crystal & space group & case & functional & remark & change in the rigid work of separation per Cr atom (from the pure crystal's) [eV] & peak traction (in rigid separation, estimated at r2SCAN's peak opening) [GPa] & relative change in the peak traction (from the pure crystal's, estimated at r2SCAN's peak opening) [%] \\
\hline
CoSi$_{2}$ & Fm$\bar{3}$m & (111) cleavage through a layer of substitutional Cr on Co sites, fluorite (C1) structure, 2.05 Cr atoms/nm², i.e. 1 per 4 primitive cells of the cleavage plane, no net charge in the cell, fracture between atomic planes separated by 1.53 Å, both surfaces terminated by Si & r2SCAN+rVV10 on r2SCAN geometries & not checked against measurements & -0.44 & 30.7 & -3.6 \\